La3Mg2TaO9 (space group P21/c) / r2SCAN meta-GGA / ΔE(VB1–VB2): 0.00 eV
beta-vanadium oxyphosphate / r2SCAN meta-GGA / ΔE(VB1–VB2): 0.00 eV
N₅PmSm₄ (space group I4) / r2SCAN meta-GGA / ΔE(VB1–VB2): 0.00 eV
C₁₀H₁₀N₂O₆ (space group P2₁/c) / r2SCAN+rVV10 / ΔE(VB1–VB2): 0.32 eV
Li₂PbS₂Se₂Si (space group C2) / r2SCAN meta-GGA / ΔE(VB1–VB2): 0.26 eV
GaInTe₃ (space group P2₁/c) / r2SCAN+rVV10 / ΔE(VB1–VB2): 0.00 eV
GeNa₃O₈Sc₃ (space group R3̄m) / r2SCAN meta-GGA / ΔE(VB1–VB2): 0.00 eV
AcBeBrF4 (space group C2/m) / r2SCAN meta-GGA / ΔE(VB1–VB2): 0.70 eV
cadmium thiogallate (CdGa₂S₄) / r2SCAN meta-GGA / ΔE(VB1–VB2): 0.00 eV
C₂₀H₁₁NO₂ (space group C2/c) / r2SCAN+rVV10 / ΔE(VB1–VB2): 0.03 eV
Ba₂O₂₈S₈Si (space group P2₁/c) / r2SCAN meta-GGA / ΔE(VB1–VB2): 0.00 eV
BaF₆HgMg (space group Imma) / r2SCAN meta-GGA / ΔE(VB1–VB2): 0.14 eV
NaS₃ (sodium hexasulfide) (space group P2₁/c) / r2SCAN meta-GGA / ΔE(VB1–VB2): 0.08 eV
C₆H₉N₃OS (space group P2₁/c) / r2SCAN+rVV10 / ΔE(VB1–VB2): 0.00 eV
C3H10CaCl2N2O4 (space group P-1) / r2SCAN+rVV10 / ΔE(VB1–VB2): 0.00 eV
Ag₂BeSe₄Sn (space group I4̄) / r2SCAN+rVV10 / ΔE(VB1–VB2): 0.12 eV